Simulation summary

crystal  symmetry  system  theory  remark  result
Tl3La4  I4/mmm, No. 139  -  r2SCAN meta-GGA  -  bulk modulus B 43 GPa
Sn6InZnCo12MnZr7  R3m, No. 160  -  r2SCAN meta-GGA  -  V/N 16.5 A^3/atom
Ir4Si  Cmmm, No. 65  -  r2SCAN meta-GGA  -  V/N 14.6 A^3/atom
AlGa2N3  P3m1, No. 156  temperature: 300  Boltzmann equation in PET-MAD, on a structure that the potential relaxed and DFT didn't  -  coherence (tunnelling) conductivity normalised to total κL at room temperature (BTE, MLIP force constants) 0.52 %; proportion of heat-carrying phonon scattering due to 4-phonon interactions at room temperature (Peierls-Boltzmann equation, machine-learning force field) 2.9 %; phonon MFP at 50% of cumulative κL at room temperature from the Boltzmann transport equation with an MLIP 229.4 nm; aa component of the lattice thermal conductivity tensor at room temperature (phonon Boltzmann equation, ML interatomic potential) 156.48 W/m·K; MLIP-based phonon thermal conductivity in the b direction at room temperature from Boltzmann transport theory 156.48 W/m·K; c-axis lattice thermal conductivity at room temperature from the Boltzmann transport equation with a machine-learned potential 108.74 W/m·K
InY3Te2  Immm, No. 71  -  r2SCAN+rVV10  -  transport spin polarization (negative if minority spins dominate) 0.00 %; √⟨v_F²⟩ 5.73 10⁵ m/s; minimum plasma frequency over all directions 2.08 eV; resistivity scaling figure of merit ρ0 × λ 44.4 10⁻¹⁶ Ω m²; ρ0λ along the optimal transport axis 37.5 10⁻¹⁶ Ω m²; resistivity scaling figure of merit ρ0 × λ (worst axis) 62.6 10⁻¹⁶ Ω m²
ordered Na2AlTa0.625Nb0.375O5  P1, No. 1  -  r2SCAN meta-GGA  -  mass density 4.63 g/cc; energy relative to the most stable decomposition products 22 meV/atom; E_coh per atom 5.84 eV atom⁻¹
orthorhombic BeSiN2  Pna21  -  DD-RSH-CAM  -  calculated Eg^dir − Eg (DD-RSH-CAM) 0.17 eV
ordered Hf0.9375Ti0.0625O2  R3m, No. 160  -  r2SCAN meta-GGA  -  E_f -3.71 eV atom⁻¹
PdAg  P63/mmc  (20-23) surface  r2SCAN meta-GGA  -  electron work function 4.73 eV
Ga4GeN5  I-4  (120) surface  r2SCAN+rVV10  -  electron work function 4.46 eV
Bi8Sn2CuIr4Co5Zr10  P-4, No. 81  temperature: 900, bands: hse06, carriers: electrons, doping: 19  r2SCAN's bands fitted to HSE06's (with spin-orbit coupling)  -  Eg used (HSE06+SOC) 0.89 eV
Tl2CdGeTe4  I-42m  -  r2SCAN meta-GGA  -  magnetic moment 0.00 Bohr magnetons per atom
Ta2W3Si10  I4/mmm  -  r2SCAN, with independent particles  -  thin-film extinction coefficient (k) at λ = 365 nm 2.35; real part of the film's complex refractive index at 365 nm 4.12
ScInSe2  R-3m  -  r2SCAN meta-GGA  -  bulk modulus B 45 GPa
ordered W0.25Mo0.75S2  P63/mmc, No. 194  temperature: 300  Boltzmann equation in r2SCAN+rVV10  relaxed again to a volume 9% larger than its try's  average frequency-normalised phonon broadening at room temperature from r2SCAN including dispersion interactions 0.2 %; wave-like tunneling fraction of the lattice thermal conductivity at room temperature from the Boltzmann transport equation with r2SCAN 0.31 %
AlZn3Cu4  Im-3m, No. 229  -  r2SCAN meta-GGA  -  V/N 12.5 A^3/atom
Ir3Sm5  P4/ncc, No. 130  -  r2SCAN meta-GGA  -  V/N 24.8 A^3/atom
TiSc7N8  Fm-3m, No. 225  spin-orbit: if heavy  r2SCAN meta-GGA  -  electrical resistivity due to phonon scattering at room temperature in the direction of highest conductivity (r²SCAN plus any spin-orbit coupling correction) 20.41 μΩ·cm; ρ_max/ρ_min over directions (r2SCAN, SOC-corrected where applicable) 1.00; phonon-limited resistivity at 77 K from the Ziman formula (r2SCAN, including any spin-orbit correction) 1.06 μΩ·cm; temperature coefficient of resistivity (TCR) due to electron-phonon scattering at room temperature 0.491 % per K; τ_Drude (300 K, r2SCAN, SOC-corrected where applicable) 17.6 fs; r2SCAN plasma energy including any spin-orbit correction 3.69 eV
CuGe2O5  Pnma, No. 62  -  HSE06 hybrid DFT  -  maximum local magnetic moment 0.77 Bohr magnetons; Js 0.00 T; energy by which FM order is favored over the best competing order -3 meV per magnetic atom
skutterudite Ir2Sn3Te3  -  -  r2SCAN meta-GGA  -  E_f -0.45 eV atom⁻¹
Mg2GeS4  Cmcm  -  r2SCAN meta-GGA  -  E_f -1.07 eV atom⁻¹
AlZn4Ag5  R-3m, No. 166  -  r2SCAN meta-GGA  -  mass density 8.82 g/cc; energy relative to the most stable decomposition products 23 meV/atom; E_coh per atom 2.41 eV atom⁻¹; density of states at the Fermi level 0.22 per eV per atom
NbTiBa2O6  Fm-3m, No. 225  -  r2SCAN meta-GGA  -  E_f -3.29 eV atom⁻¹
AuIrBa6  R3, No. 146  -  r2SCAN meta-GGA  -  magnetic moment 0.00 Bohr magnetons per atom